NdAuGe [P63mc, No. 186], 197Au Mössbauer spectroscopy / DFT (r2SCAN) / gold quadrupole splitting Δ: 3.91 mm/s / electric field gradient Vzz at Au: 36.8 ×10²¹ V/m² / Au quadrupolar asymmetry parameter ηQ: 0.00
LaIr2Al9 [I41/amd], 193Ir Mössbauer spectrum / DFT (r2SCAN) / iridium quadrupole splitting Δ: 1.97 mm/s / electric field gradient Vzz at Ir: 11.8 ×10²¹ V/m² / Ir quadrupolar asymmetry parameter ηQ: 0.72
La2Ni4IrGe3 [P-4m2, No. 115], 193Ir Mössbauer spectroscopy / DFT (r2SCAN) / iridium quadrupole splitting Δ: 0.29 mm/s / electric field gradient Vzz at Ir: 1.87 ×10²¹ V/m² / Ir quadrupolar asymmetry parameter ηQ: 0.00
LaIr3B2 [P6/mmm, No. 191], 193Ir Mössbauer spectroscopy / DFT (r2SCAN) / iridium quadrupole splitting Δ: 1.60 mm/s / electric field gradient Vzz at Ir: 9.44 ×10²¹ V/m² / Ir quadrupolar asymmetry parameter ηQ: 0.78
RbRhIrSb2 [I-4m2, No. 119], 193Ir Mössbauer spectroscopy / r2SCAN+rVV10 / iridium quadrupole splitting Δ: 1.63 mm/s / electric field gradient Vzz at Ir: 10.6 ×10²¹ V/m² / Ir quadrupolar asymmetry parameter ηQ: 0.00
AgAuAl2Te4 [I-42m, No. 121], 197Au Mössbauer spectroscopy / r2SCAN+rVV10 / gold quadrupole splitting Δ: -0.67 mm/s / electric field gradient Vzz at Au: -6.34 ×10²¹ V/m² / Au quadrupolar asymmetry parameter ηQ: 0.00
Pd9Au2Bi4 [P-3m1, No. 164], 197Au Mössbauer spectroscopy / DFT (r2SCAN) / gold quadrupole splitting Δ: -0.83 mm/s / electric field gradient Vzz at Au: -7.81 ×10²¹ V/m² / Au quadrupolar asymmetry parameter ηQ: 0.00
La3Ru2Au [P4/mmm, No. 123], 197Au Mössbauer spectroscopy / DFT (r2SCAN) / gold quadrupole splitting Δ: 0.22 mm/s / electric field gradient Vzz at Au: 2.08 ×10²¹ V/m² / Au quadrupolar asymmetry parameter ηQ: 0.00
AuZr6N4 [Cmcm, No. 63], 197Au Mössbauer spectroscopy / DFT (r2SCAN) / gold quadrupole splitting Δ: 2.77 mm/s / electric field gradient Vzz at Au: 26.0 ×10²¹ V/m² / Au quadrupolar asymmetry parameter ηQ: 0.17
Pb3IrO7 [Cmcm, No. 63], 193Ir Mössbauer spectroscopy / DFT (r2SCAN) / iridium quadrupole splitting Δ: -1.84 mm/s / electric field gradient Vzz at Ir: -11.9 ×10²¹ V/m² / Ir quadrupolar asymmetry parameter ηQ: 0.09
RuIr2Te6 [C2/m], 193Ir Mössbauer spectrum / DFT (r2SCAN) / iridium quadrupole splitting Δ: 1.85 mm/s / electric field gradient Vzz at Ir: 11.2 ×10²¹ V/m² / Ir quadrupolar asymmetry parameter ηQ: 0.67
CaAuGa5 [P4/mmm, No. 123], 197Au Mössbauer spectroscopy / DFT (r2SCAN) / gold quadrupole splitting Δ: 0.27 mm/s / electric field gradient Vzz at Au: 2.51 ×10²¹ V/m² / Au quadrupolar asymmetry parameter ηQ: 0.00
SrAu2Zn6 [P4/mmm, No. 123], 197Au Mössbauer spectroscopy / DFT (r2SCAN) / gold quadrupole splitting Δ: -1.63 mm/s / electric field gradient Vzz at Au: -15.4 ×10²¹ V/m² / Au quadrupolar asymmetry parameter ηQ: 0.00
Rh6IrGa [P4/mmm, No. 123], 193Ir Mössbauer spectroscopy / DFT (r2SCAN) / iridium quadrupole splitting Δ: -0.05 mm/s
CoAu2F8 [C2/m], 197Au Mössbauer spectrum / r2SCAN+rVV10 / gold quadrupole splitting Δ: -2.62 mm/s / electric field gradient Vzz at Au: -24.3 ×10²¹ V/m² / Au quadrupolar asymmetry parameter ηQ: 0.31
TaRhIrPd [Pmmm, No. 47], 193Ir Mössbauer spectroscopy / DFT (r2SCAN) / iridium quadrupole splitting Δ: 1.37 mm/s / electric field gradient Vzz at Ir: 8.00 ×10²¹ V/m² / Ir quadrupolar asymmetry parameter ηQ: 0.84
YIrCu [Imma, No. 74], 193Ir Mössbauer spectroscopy / DFT (r2SCAN) / iridium quadrupole splitting Δ: -5.24 mm/s / electric field gradient Vzz at Ir: -32.6 ×10²¹ V/m² / Ir quadrupolar asymmetry parameter ηQ: 0.50
Ca2Pt2Au [C2/c, No. 15], 197Au Mössbauer spectroscopy / DFT (r2SCAN) / gold quadrupole splitting Δ: -2.69 mm/s / electric field gradient Vzz at Au: -25.1 ×10²¹ V/m² / Au quadrupolar asymmetry parameter ηQ: 0.22
SrCaIrGa [R3m, No. 160], 193Ir Mössbauer spectroscopy / r2SCAN+rVV10 / iridium quadrupole splitting Δ: 2.22 mm/s / electric field gradient Vzz at Ir: 14.4 ×10²¹ V/m² / Ir quadrupolar asymmetry parameter ηQ: 0.00
AuInSn2 [Cmcm, No. 63], 197Au Mössbauer spectroscopy / DFT (r2SCAN) / gold quadrupole splitting Δ: 0.34 mm/s / electric field gradient Vzz at Au: 3.22 ×10²¹ V/m² / Au quadrupolar asymmetry parameter ηQ: 0.02
Au2PdAl [P4/mmm, No. 123], 197Au Mössbauer spectroscopy / DFT (r2SCAN) / gold quadrupole splitting Δ: -1.39 mm/s / electric field gradient Vzz at Au: -13.1 ×10²¹ V/m² / Au quadrupolar asymmetry parameter ηQ: 0.20
CuAuTeSe3 [P21/m, No. 11], 197Au Mössbauer spectroscopy / DFT (r2SCAN) / gold quadrupole splitting Δ: 2.43 mm/s / electric field gradient Vzz at Au: 22.9 ×10²¹ V/m² / Au quadrupolar asymmetry parameter ηQ: 0.11
Ba2Sr2Au [P4/mmm, No. 123], 197Au Mössbauer spectroscopy / DFT (r2SCAN) / gold quadrupole splitting Δ: 0.96 mm/s / electric field gradient Vzz at Au: 9.00 ×10²¹ V/m² / Au quadrupolar asymmetry parameter ηQ: 0.00
Li2MgIr [P-43m, No. 215], 193Ir Mössbauer spectroscopy / DFT (r2SCAN) / iridium quadrupole splitting Δ: 0.10 mm/s / electric field gradient Vzz at Ir: 0.64 ×10²¹ V/m² / Ir quadrupolar asymmetry parameter ηQ: 0.00
TlAuBr2 [C2/m, No. 12], 197Au Mössbauer spectroscopy / r2SCAN+rVV10 / gold quadrupole splitting Δ: -3.75 mm/s / electric field gradient Vzz at Au: -34.5 ×10²¹ V/m² / Au quadrupolar asymmetry parameter ηQ: 0.38
V11Ir [Immm, No. 71], 193Ir Mössbauer spectroscopy / DFT (r2SCAN) / iridium quadrupole splitting Δ: 0.16 mm/s
Pd6AuSb2 [C2/m, No. 12], 197Au Mössbauer spectroscopy / DFT (r2SCAN) / gold quadrupole splitting Δ: 1.18 mm/s / electric field gradient Vzz at Au: 9.92 ×10²¹ V/m² / Au quadrupolar asymmetry parameter ηQ: 0.88
Ir2AuSi4 [R-3m, No. 166], 197Au Mössbauer spectroscopy / DFT (r2SCAN) / gold quadrupole splitting Δ: -3.38 mm/s / electric field gradient Vzz at Au: -31.9 ×10²¹ V/m² / Au quadrupolar asymmetry parameter ηQ: 0.00
Ag3AuSe2 [I4132, No. 214], 197Au Mössbauer spectroscopy / DFT (r2SCAN) / gold quadrupole splitting Δ: -4.24 mm/s / electric field gradient Vzz at Au: -40.0 ×10²¹ V/m² / Au quadrupolar asymmetry parameter ηQ: 0.00
EuIr2Ge2 [I4/mmm, No. 139], 193Ir Mössbauer spectroscopy / DFT (r2SCAN) / iridium quadrupole splitting Δ: 0.14 mm/s / electric field gradient Vzz at Ir: 0.91 ×10²¹ V/m² / Ir quadrupolar asymmetry parameter ηQ: 0.00
LaHfAu2Ga2 [P-6m2, No. 187], 197Au Mössbauer spectroscopy / DFT (r2SCAN) / gold quadrupole splitting Δ: 2.62 mm/s / electric field gradient Vzz at Au: 24.7 ×10²¹ V/m² / Au quadrupolar asymmetry parameter ηQ: 0.00
Nb8Ir [I4/mmm, No. 139], 193Ir Mössbauer spectroscopy / DFT (r2SCAN) / iridium quadrupole splitting Δ: 4.11 mm/s / electric field gradient Vzz at Ir: 26.6 ×10²¹ V/m² / Ir quadrupolar asymmetry parameter ηQ: 0.00